Computed values

The (110) surface of Ba2Sc2O5 (Pbam) was studied in r2SCAN, where its surface energy equals 0.8 J/m².

Within r2SCAN, the (110) surface of Rb3TaO3(O2) (P2_1/c) (remark: perhaps lowered by a distortion) is found to have a surface energy of 0.3 J/m².

a (100)-oriented Cu6Zn6Al surface (Fmm2) was studied in r2SCAN, where its surface energy equals 1.4 J/m².

a (110)-oriented AgBiSe2 surface (Fd-3m) was studied in r²SCAN+rVV10, where its surface energy equals 0.6 J/m².

Within r2SCAN, the (011) surface of ScNbB4 (Immm) is found to have a surface energy of 2.9 J/m².

Within r²SCAN+rVV10, the (011) surface of CsKAl2O4 (Pbca) is found to have a surface energy of 1.2 J/m².

a (100)-oriented Sc4ON3 surface (Pm-3m) was studied in r2SCAN, where its surface energy equals 1.4 J/m².

Within r2SCAN, a (11-20)-oriented Mg2GeTa2O9 surface (R3c) is found to have a surface energy of 1.1 J/m².